{"compound": "beta-tin Ge", "space_group": "I41/amd", "method": "GGA-PBE", "density of states within about 0.2 eV of the Fermi level [states/eV per atom]": 0.412, "mean Fermi velocity [10⁵ m/s]": 13.28, "shear modulus (Hill average) [GPa]": 35.61, "Young's modulus (Hill average) [GPa]": 91.24, "energy relative to the lonsdaleite structure [meV/atom]": 204.3, "Poisson's ratio (Hill average)": 0.281, "expt.": "Ge (Fd-3m): shear modulus 52 GPa (300 K), Young's modulus 138 GPa, Poisson's ratio 0.28"}
{"compound": "BiSbSe3", "space_group": "R3m", "method": "vdW-DF-cx", "density of states within about 0.2 eV of the Fermi level [states/eV per atom]": 0.211}
{"compound": "zirconium trichloride", "space_group": "P63/mcm", "system": "+1.6% biaxial strain in the (0001) plane, other dimensions held", "method": "DFT-LDA", "remark": "doubtful: the k-points may have missed a band edge, or a crossing of bands", "density of states within about 0.2 eV of the Fermi level [states/eV per atom]": 0.339}
{"compound": "Ru3Si (ruthenium silicide)", "space_group": "Fm-3m", "method": "r²SCAN", "density of states within about 0.2 eV of the Fermi level [states/eV per atom]": 0.921, "mean Fermi velocity [10⁵ m/s]": 2.805, "spin polarisation near the Fermi level [%]": 28.02, "largest spin moment on one atom [μB]": 1.633}
{"compound": "Pt2SSe3", "space_group": "Cm", "method": "DFT-LDA", "density of states within about 0.2 eV of the Fermi level [states/eV per atom]": 0.210}
{"compound": "PtNiGeSi", "space_group": "Pmn21", "system": "+1.6% uniaxial strain along [001], other dimensions held", "method": "GGA-PBEsol", "density of states within about 0.2 eV of the Fermi level [states/eV per atom]": 0.280, "energy relative to the unstrained cell [meV/atom]": 2.613, "uniaxial stress, positive in tension [GPa]": 3.685}
{"compound": "Ag-Cu-Zn compound AgCuZn2", "space_group": "P4/mmm", "method": "GGA-PBE", "density of states within about 0.2 eV of the Fermi level [states/eV per atom]": 0.255, "mean Fermi velocity [10⁵ m/s]": 11.98}
{"compound": "ordered ZrSi0.5Ge0.5", "space_group": "Immm", "method": "r²SCAN", "density of states within about 0.2 eV of the Fermi level [states/eV per atom]": 0.360, "mean Fermi velocity [10⁵ m/s]": 4.716}
{"compound": "CaZrPd4P4", "space_group": "C2/m", "system": "-0.5% biaxial strain in the (100) plane", "method": "LAK", "density of states within about 0.2 eV of the Fermi level [states/eV per atom]": 0.301}
{"compound": "Ti3Nb2N5", "space_group": "R-3m", "system": "+2.4% shear strain between [11-20] and [0001]", "method": "GGA-PBEsol", "density of states within about 0.2 eV of the Fermi level [states/eV per atom]": 0.403}
{"compound": "Li-Ag-Sn compound LiAg2Sn", "space_group": "Fm-3m", "system": "on the lattice of LiPd2Sn", "method": "BLYP", "density of states within about 0.2 eV of the Fermi level [states/eV per atom]": 0.225, "mean Fermi velocity [10⁵ m/s]": 12.10, "shear modulus (Hill average) [GPa]": 21.33, "Young's modulus (Hill average) [GPa]": 60.02, "elastic constant C11 [GPa]": 117.5, "elastic constant C12 [GPa]": 103.2}
{"compound": "La-Pd-Ga compound LaPdGa2", "space_group": "Cmmm", "system": "at 9 GPa", "method": "rSCAN", "density of states within about 0.2 eV of the Fermi level [states/eV per atom]": 0.558}